GGA-PBEsol run on ordered Sc0.125In0.75Al0.125N [C2/m], v(N)⁰ center (site 3 of 4), 32-site supercell, all Δμ = 0 relative to the elemental phases finished: formation enthalpy = 2.31 eV
optB88-vdW run on HfIrSn [F-43m] finished: density of states N(E) averaged over approximately EF ± 0.2 eV = 1.371 states/eV per atom, ⟨vF⟩ = 2.528 10⁵ m/s